Compound  Case  Theory  Remark  Ionization energy [eV]
GeSb2SeTe3  sheet, +3.6% uniaxial strain in its plane, at right angles to a shortest lattice vector, other dimensions held  PBE  doubtful  5.84
CdNiCl4  2D slab  r2SCAN+rVV10  -  7.67
ordered Mg0.5Zn0.5Cl2  2D slab  LDA  -  8.13
GaSBr  2D slab, +1% biaxial strain in its plane  r²SCAN  -  6.79
WS2  2D slab  PBE  -  5.69
ordered Sn0.5Ge0.5Se  2D slab, -1% uniaxial strain along a shortest lattice vector  HSE06  doubtful: the k-points may have missed a band edge, or a crossing of bands  5.07
Hf2ZrS2Se4  2D slab  PBE  -  5.72
H3OCl  2D slab  PBE  -  7.97
ZrTi2SnS8  2D slab, +1% biaxial strain in its plane  PBEsol+SOC  -  6.23
AuBr  2D slab  HSEsol  -  6.04
ordered Hf0.5Zr0.5S2  2D slab, +6% biaxial strain in its plane  PBE0@PBE  -  7.59
GeSb2Te4  2D slab, on the lattice of SnSb2Te4  HSE03  -  5.14
Sn3PbS2Se2  2D slab, -1.5% biaxial strain in its plane  PBE  doubtful  4.23
SnSSe  2D slab  PBE+D3(BJ)  doubtful  5.96
WMoS3Se  2D slab  HSE06  doubtful  5.82
InGaSSe  2D slab  MS2  doubtful  5.97
In3GaSe3S  2D slab, +1.2% biaxial strain in its plane  PBE  doubtful  5.86
CrCl3  2D slab  HSE03  -  8.50
GaS  2D slab  PBEsol  -  6.24
MgO  sheet  rVV10  -  5.35
ordered In0.5Ga0.5S  2D slab, +3% biaxial strain in its plane  HSE06@PBE  doubtful  6.82
WMoS4  sheet  PBEsol+SOC  -  5.69
GeSe2  sheet, on the lattice of GeS2  HSE06  -  5.02
ordered Hf0.5Zr0.5O2  2D slab  r²SCAN  -  8.19
Sb2Te3  sheet, -2% biaxial strain in its plane  HSE06@PBE  -  4.91
NaBiCl4  2D slab, +4% biaxial strain in its plane  LAK  -  7.87
CaI2  2D slab  r²SCAN  -  7.07
HgSbSeS2  sheet, +1.6% biaxial strain in its plane  PBEsol  -  5.93
ordered Ge0.5Sn0.5S2  2D slab  HSE06  -  7.08
InBr  2D slab  PBE  -  5.05
SrGeO2  sheet  HSE06  -  3.90
HfZrSnSe6  2D slab  r2SCAN+SOC  -  6.04